- (010)-oriented monoclinic ZnWO<sub>4</sub> surface (space group P2/c), thickness t = 11.4 Å: HSE06@PBE ionisation energy 8.5 eV
- pyrite-type PtP2 (space group Pa-3), (001) surface, 5.7 Å film: GGA-PBEsol ionisation energy 5.4 eV
- BiSbSeTe<sub>2</sub>, neutral tellurium vacancy (VTe) (next to 2 Bi and 1 Sb) in a sheet, supercell of 20 atoms: GGA-PBE (remark: doubtful) ionisation energy 4.9 eV
- rhombohedral InSe (space group R3m), freestanding sheet, 2-layer slab: HSE06@PBE ionisation energy 6.0 eV
- monoclinic W<sub>2</sub>MoS<sub>3</sub>Se<sub>3</sub> (space group Cm), freestanding sheet, 1-layer-thick film: PBE0@PBE (remark: doubtful) ionisation energy 6.1 eV
- (11-20)-oriented trigonal Pb<sub>3</sub>S<sub>2</sub>Se surface (space group P-3m1), thickness t = 8.6 Å: HSE ionisation energy 5.1 eV
- (010)-oriented monoclinic Y<sub>2</sub>GaAlN<sub>4</sub> surface (space group Cm), thickness t = 5.2 Å: GGA-PBEsol ionisation energy 3.7 eV
- GaS, sheet: HSE ionisation energy 6.8 eV